Calculated properties

Q: What does r²SCAN+rVV10 give for an adsorbed ruthenium cluster of 6 atoms on single-layer WSe2 (minimum-energy configuration found, non-reacted with the surface) (remark: this method missed its lab check; its magnetic state differs between methods)?
A: The energy released per atom when isolated adatoms aggregate into the cluster (positive if exothermic) is 1.63 eV, the detachment energy of one atom to an isolated adatom is 2.58 eV, the E_f/atom, referenced to the bulk metal is 2.87 eV, the average energy per atom needed to remove all atoms of the cluster from the surface to vacuum as free atoms is 3.80 eV and the splitting energy into 3-atom + 3-atom adsorbed clusters is 4.78 eV.

Q: What does r²SCAN+rVV10 give for the clean InP(110) surface with an adsorbed Al_4 cluster (minimum-energy configuration found, non-reacted with the surface) (remark: this method missed its lab check; may include a change of the surface itself; rests on an intact structure that is metastable against reacting with the surface; the flat form isn't level)?
A: The energy released per atom when isolated adatoms aggregate into the cluster (positive if exothermic) is 0.48 eV, the detachment energy of one atom to an isolated adatom is 1.03 eV, the E_f/atom, referenced to the bulk metal is 0.68 eV, the average energy per atom needed to remove all atoms of the cluster from the surface to vacuum as free atoms is 3.06 eV and the splitting energy into 2-atom + 2-atom adsorbed clusters is 1.43 eV.

Q: What does r²SCAN+rVV10 give for a 6-atom Ru cluster on β-Si3N4(10-10) with 4.5 NH2 and 4.5 NH per nm² (lowest form found, unreacted with the surface) (remark: this method missed its lab check; may include a change of the surface itself; rests on an intact structure that is metastable against reacting with the surface)?
A: The energy released per atom when isolated adatoms aggregate into the cluster (positive if exothermic) is 2.52 eV.

Task: estimate the r²SCAN+rVV10 result for Au_2 on fully CH3-terminated Si(111) (one CH3 on each top Si atom) (minimum-energy configuration found, non-reacted with the surface) (remark: this method missed its lab check; may include a change of the surface itself).
Answer: energy released per atom when isolated adatoms aggregate into the cluster (positive if exothermic) 1.23 eV, detachment energy of one atom to an isolated adatom 2.45 eV, E_f/atom, referenced to the bulk metal 2.17 eV and average energy per atom needed to remove all atoms of the cluster from the surface to vacuum as free atoms 1.65 eV

Task: estimate the rev-vdW-DF2 result for an Ir_3 cluster adsorbed on the α-cristobalite SiO2(101) surface at a coverage of 4.9 single silanols/nm² (minimum-energy configuration found, non-reacted with the surface) (remark: the same calculation in r2SCAN+rVV10 missed its lab check; may include a change of the surface itself; rests on an intact structure that is metastable against reacting with the surface).
Answer: energy released per atom when isolated adatoms aggregate into the cluster (positive if exothermic) 2.17 eV and detachment energy of one atom to an isolated adatom 3.39 eV

Q: What does r²SCAN+rVV10 give for the clean TiN(100) surface with an adsorbed Co_3 cluster (minimum-energy configuration found, non-reacted with the surface) (remark: this method missed its lab check)?
A: The energy released per atom when isolated adatoms aggregate into the cluster (positive if exothermic) is 0.77 eV, the detachment energy of one atom to an isolated adatom is 1.19 eV and the average energy per atom needed to remove all atoms of the cluster from the surface to vacuum as free atoms is 3.10 eV.

Task: estimate the HSE06+D3(BJ)//r²SCAN+rVV10 result for the clean GaN(10-10) surface with an adsorbed Sb_6 cluster (minimum-energy configuration found, non-reacted with the surface) (remark: the same calculation in r2SCAN+rVV10 missed its lab check; a larger cell may hold a lower, longer shape).
Answer: energy released per atom when isolated adatoms aggregate into the cluster (positive if exothermic) 1.01 eV, average energy per atom needed to remove all atoms of the cluster from the surface to vacuum as free atoms 3.52 eV and splitting energy into 4-atom + 2-atom adsorbed clusters 0.37 eV

Task: estimate the r²SCAN+rVV10 result for Mo_3/1T-SnS2 (monolayer) (minimum-energy configuration found, non-reacted with the surface) (remark: this method missed its lab check; a much lower form may have been missed; rests on an intact structure that is metastable against reacting with the surface; the flat form isn't level).
Answer: energy released per atom when isolated adatoms aggregate into the cluster (positive if exothermic) -0.30 eV, detachment energy of one atom to an isolated adatom 0.17 eV, E_f/atom, referenced to the bulk metal 2.52 eV and average energy per atom needed to remove all atoms of the cluster from the surface to vacuum as free atoms 3.47 eV

Task: estimate the DFT-PBEsol result for a 5-atom Rh cluster on the hydroxylated α-Al2O3(0001) surface (bridging OH density 15.3 nm⁻²) (minimum-energy configuration found, non-reacted with the surface) (remark: the same calculation in r2SCAN+rVV10 missed its lab check).
Answer: energy released per atom when isolated adatoms aggregate into the cluster (positive if exothermic) 2.33 eV, detachment energy of one atom to an isolated adatom 3.61 eV, E_f/atom, referenced to the bulk metal 2.81 eV, average energy per atom needed to remove all atoms of the cluster from the surface to vacuum as free atoms 3.87 eV and splitting energy into 3-atom + 2-atom adsorbed clusters 4.55 eV

Task: estimate the r²SCAN+rVV10 result for Rh_2 cluster on the clean W-terminated WC(0001) surface (minimum-energy configuration found, non-reacted with the surface) (remark: this method missed its lab check).
Answer: energy released per atom when isolated adatoms aggregate into the cluster (positive if exothermic) 0.05 eV, detachment energy of one atom to an isolated adatom 0.10 eV, E_f/atom, referenced to the bulk metal -0.13 eV and average energy per atom needed to remove all atoms of the cluster from the surface to vacuum as free atoms 5.92 eV

Q: What does DFT-PBEsol give for a 3-atom Pt cluster on Ru(0001), with a full layer of H in fcc hollows (lowest-energy configuration found, surface reaction allowed) (remark: the same calculation in r2SCAN+rVV10 missed its lab check; it reacts with the surface, and a lower structure may well be missing)?
A: The energy released per atom when isolated adatoms aggregate into the cluster (positive if exothermic) is 0.89 eV and the E_f/atom, referenced to the bulk metal is 0.70 eV.

Task: estimate the r²SCAN+rVV10 result for a 2-atom Au cluster on θ-TaN(0001), with a full layer of NH in the places of the next N (lowest form found, unreacted with the surface) (remark: this method missed its lab check; the program warned about an electronic state; the slab's magnetism may be an artefact; an idealized termination).
Answer: energy released per atom when isolated adatoms aggregate into the cluster (positive if exothermic) 0.63 eV, detachment energy of one atom to an isolated adatom 1.27 eV, E_f/atom, referenced to the bulk metal 1.87 eV and average energy per atom needed to remove all atoms of the cluster from the surface to vacuum as free atoms 1.95 eV

Q: What does r²SCAN+rVV10 give for Al(111)-supported Co3 cluster (minimum-energy configuration found, non-reacted with the surface) (remark: this method missed its lab check; rests on an intact structure that is metastable against reacting with the surface)?
A: The energy released per atom when isolated adatoms aggregate into the cluster (positive if exothermic) is 0.58 eV, the detachment energy of one atom to an isolated adatom is 1.09 eV and the average energy per atom needed to remove all atoms of the cluster from the surface to vacuum as free atoms is 3.74 eV.

Q: What does r²SCAN+rVV10 give for 2-atom Rh nucleus on a substrate-free MoS2 monolayer with one S vacancy for every 16 top S sites (minimum-energy configuration found, non-reacted with the surface) (remark: this method missed its lab check; each separated part has a vacancy of its own)?
A: The energy released per atom when isolated adatoms aggregate into the cluster (positive if exothermic) is -0.61 eV and the detachment energy of one atom to an isolated adatom is -1.22 eV.

Q: What does r²SCAN+rVV10 give for an adsorbed aluminum cluster of 5 atoms on single-layer WS2 (minimum-energy configuration found, non-reacted with the surface) (remark: this method missed its lab check; a larger cell may hold a lower, longer shape)?
A: The energy released per atom when isolated adatoms aggregate into the cluster (positive if exothermic) is 1.03 eV, the detachment energy of one atom to an isolated adatom is 1.33 eV, the E_f/atom, referenced to the bulk metal is 1.61 eV, the average energy per atom needed to remove all atoms of the cluster from the surface to vacuum as free atoms is 2.13 eV and the splitting energy into 3-atom + 2-atom adsorbed clusters is 2.38 eV.

Q: What does RPBE give for Ti(0001)-supported W6 cluster (minimum-energy configuration found, non-reacted with the surface) (remark: the same calculation in r2SCAN+rVV10 missed its lab check; rests on an intact structure that is metastable against reacting with the surface; the slab's magnetism may be an artefact)?
A: The energy released per atom when isolated adatoms aggregate into the cluster (positive if exothermic) is 0.96 eV, the detachment energy of one atom to an isolated adatom is 1.11 eV, the E_f/atom, referenced to the bulk metal is 1.29 eV, the average energy per atom needed to remove all atoms of the cluster from the surface to vacuum as free atoms is 6.37 eV, the splitting energy into 4-atom + 2-atom adsorbed clusters is 1.27 eV and the splitting energy into 3-atom + 3-atom adsorbed clusters is 1.16 eV.

Task: estimate the r²SCAN+rVV10 result for a 6-atom Sn cluster on bare β-Mo2N(001) (minimum-energy configuration found, non-reacted with the surface) (remark: this method missed its lab check; the slab's magnetism may be an artefact).
Answer: energy released per atom when isolated adatoms aggregate into the cluster (positive if exothermic) -0.23 eV, detachment energy of one atom to an isolated adatom -0.71 eV, average energy per atom needed to remove all atoms of the cluster from the surface to vacuum as free atoms 4.28 eV, splitting energy into 4-atom + 2-atom adsorbed clusters -0.15 eV and splitting energy into 3-atom + 3-atom adsorbed clusters -0.34 eV

Q: What does HSE06+D3(BJ)//r²SCAN+rVV10 give for a 2-atom Sb cluster on monolayer h-BN (lowest form found, unreacted with the surface) (remark: the same calculation in r2SCAN+rVV10 missed its lab check)?
A: The energy released per atom when isolated adatoms aggregate into the cluster (positive if exothermic) is 1.38 eV, the detachment energy of one atom to an isolated adatom is 2.76 eV and the average energy per atom needed to remove all atoms of the cluster from the surface to vacuum as free atoms is 1.63 eV.

Task: estimate the r²SCAN+rVV10 result for W_2/1T-PtSe2 (monolayer) (minimum-energy configuration found, non-reacted with the surface) (remark: this method missed its lab check; includes a reaction with the surface; rests on an intact structure that is metastable against reacting with the surface; the flat form isn't level).
Answer: energy released per atom when isolated adatoms aggregate into the cluster (positive if exothermic) -3.15 eV and detachment energy of one atom to an isolated adatom -6.30 eV

Task: estimate the DFT-PBEsol result for Ta(110)-supported Au4 cluster (minimum-energy configuration found, non-reacted with the surface) (remark: the same calculation in r2SCAN+rVV10 missed its lab check).
Answer: energy released per atom when isolated adatoms aggregate into the cluster (positive if exothermic) 0.01 eV, detachment energy of one atom to an isolated adatom 0.05 eV, E_f/atom, referenced to the bulk metal -0.86 eV, average energy per atom needed to remove all atoms of the cluster from the surface to vacuum as free atoms 4.59 eV and splitting energy into 2-atom + 2-atom adsorbed clusters 0.12 eV

Task: estimate the DFT-PBEsol result for Ru_3/W2N(001), tetragonal β-Mo2N prototype, unterminated (minimum-energy configuration found, non-reacted with the surface) (remark: the same calculation in r2SCAN+rVV10 missed its lab check; rests on an intact structure that is metastable against reacting with the surface; the surface is metastable, as it has a lower form).
Answer: energy released per atom when isolated adatoms aggregate into the cluster (positive if exothermic) 0.10 eV, detachment energy of one atom to an isolated adatom 0.59 eV, E_f/atom, referenced to the bulk metal 1.05 eV and average energy per atom needed to remove all atoms of the cluster from the surface to vacuum as free atoms 6.72 eV

Task: estimate the RPBE result for a 4-atom Cu cluster on Rh(111) (lowest form found, unreacted with the surface) (remark: the same calculation in r2SCAN+rVV10 missed its lab check).
Answer: energy released per atom when isolated adatoms aggregate into the cluster (positive if exothermic) 0.25 eV, detachment energy of one atom to an isolated adatom 0.36 eV, E_f/atom, referenced to the bulk metal 0.21 eV, average energy per atom needed to remove all atoms of the cluster from the surface to vacuum as free atoms 2.83 eV and splitting energy into 2-atom + 2-atom adsorbed clusters 0.58 eV

Task: estimate the DFT-PBEsol result for Cu_3 on W(110)-(2×1)-O (0.5 ML, threefold hollow sites) (minimum-energy configuration found, non-reacted with the surface) (remark: the same calculation in r2SCAN+rVV10 missed its lab check).
Answer: energy released per atom when isolated adatoms aggregate into the cluster (positive if exothermic) 0.24 eV, detachment energy of one atom to an isolated adatom 0.38 eV, E_f/atom, referenced to the bulk metal 0.65 eV and average energy per atom needed to remove all atoms of the cluster from the surface to vacuum as free atoms 3.42 eV

Q: What does r²SCAN+rVV10 give for the clean AlN(10-10) surface with an adsorbed Ni_2 cluster (minimum-energy configuration found, non-reacted with the surface) (remark: this method missed its lab check)?
A: The energy released per atom when isolated adatoms aggregate into the cluster (positive if exothermic) is 0.61 eV, the detachment energy of one atom to an isolated adatom is 1.22 eV, the E_f/atom, referenced to the bulk metal is 1.40 eV and the average energy per atom needed to remove all atoms of the cluster from the surface to vacuum as free atoms is 3.45 eV.

Q: What does rev-vdW-DF2 give for a 2-atom rhodium nucleus on the graphene surface (minimum-energy configuration found, non-reacted with the surface) (remark: the same calculation in r2SCAN+rVV10 missed its lab check)?
A: The energy released per atom when isolated adatoms aggregate into the cluster (positive if exothermic) is 0.63 eV, the detachment energy of one atom to an isolated adatom is 1.27 eV, the E_f/atom, referenced to the bulk metal is 3.59 eV and the average energy per atom needed to remove all atoms of the cluster from the surface to vacuum as free atoms is 2.52 eV.

Task: estimate the DFT-PBEsol result for Co_5 cluster on the clean m-HfO2(-111) surface (minimum-energy configuration found, non-reacted with the surface) (remark: the same calculation in r2SCAN+rVV10 missed its lab check; rests on an intact structure that is metastable against reacting with the surface).
Answer: energy released per atom when isolated adatoms aggregate into the cluster (positive if exothermic) 1.75 eV and detachment energy of one atom to an isolated adatom 2.16 eV